First-principles data

crystal; symmetry; method; workfunction [eV]
tetragonal intermetallic Ti4NiBi2(110) surface; I4/mcm; r²SCAN; 4.71